Computed values

HSE06 on r2SCAN geometries predicts that bulk GaN (P63mc) in which titanium occupies 2.78% of the gallium positions (impurity density 1.2×10²¹ cm⁻³) (neutral-dopant supercell, cell held at the pristine r2SCAN lattice, mirror-only site symmetry, spin-orbit coupling omitted) (remark: not checked against measurements; another form is close in energy, and other methods may prefer it) has a mean energy of the second-lowest minority-spin Ti d level in the conduction band (above the valence band edge) of 6.28 eV, a bottom of the second-lowest minority-spin Ti d level in the conduction band (above the valence band edge) of 6.21 eV, a top of the second-lowest minority-spin Ti d level in the conduction band (above the valence band edge) of 6.39 eV, a filling of the second-lowest minority-spin Ti d level in the conduction band of 0.0 % and a share on Ti of the second-lowest minority-spin Ti d level in the conduction band of 37 %.